| Crystal | Symmetry | Functional | Result |
|---|---|---|---|
| orthorhombic GaMgLi | Pnma, No. 62 | r2SCAN, from the optical spectrum | plasma energy of the free electrons 4.68 eV |
| trigonal V₆PtHgBa₁₀O₂₄ | P3, No. 143 | r2SCAN+U | net magnetic moment 0.0 μB/atom |